DFT results

Sr2LaFeO6 in Fm-3m | EV93 (remark: not the ground state) | net magnetization: 0.30 μ_B/atom
BeHgMnTe3 in Imm2 | PBEsol+SOC (remark: not the ground state) | net magnetization: 0.83 μ_B/atom
ScNbMn2 in P4/mmm | LDA | net magnetization: 0.46 μ_B/atom
L12 CrPd3 in Pm-3m, under +2.25% shear between [110] and [001] | mBEEF (remark: not the ground state) | net magnetization: 0.80 μ_B/atom
SnMn2S6 in P-3m1, on the lattice of TiMn2S6 | r2SCAN+rVV10 | net magnetization: 0.67 μ_B/atom
DyTi2Co2 in I4/mmm | LDA (VWN) | net magnetization: 1.00 μ_B/atom
Fe7Mn in Im-3m | WC | net magnetization: 2.09 μ_B/atom
GdSnS in P4/nmm | PBEsol+SOC | net magnetization: 2.33 μ_B/atom